{"compound": "bare Rh(111)", "system": "surface Rh atom (bonded to 9 Rh, and to Ti of the adsorbate; level with the adsorbate-free surface's top heavy atom) beside intact adsorbed Ti(OMe)4, coverage 1.01 per nm²", "method": "r²SCAN ΔSCF on r²SCAN+rVV10 geometries", "remark": "its lab check passed, but had no case like this", "BE(Rh 3d5/2) relative to the Fermi edge with single-line experimental calibration [eV]": 306.98, "ΔBE(Rh 3d5/2) vs. the substrate peak [eV]": -0.24, "initial-state component of the Rh 3d5/2 binding energy shift with respect to the substrate line [eV]": -0.53, "relaxation contribution to the Rh 3d5/2 chemical shift with respect to the substrate peak [eV]": 0.29}